Simulation summary

the reaction Si2H6* + Cl* → SiH3SiH2* + HCl* on Ni/Si-terminated NiSi(010) (axes b < a < c) by harmonic transition-state theory on RPBE//rev-vdW-DF2 (remark: an adsorbate has partly split; the barrier may be far too high, as the path may not begin at the reactant's lowest pose) → common logarithm of the rate constant of the forward reaction in s⁻¹ per site, at 200 °C and unit coverages 0.6, common logarithm of the rate constant of the forward reaction in s⁻¹ per site, at 300 °C and unit coverages 2.8, common logarithm of the rate constant of the forward reaction in s⁻¹ per site, at 400 °C and unit coverages 4.4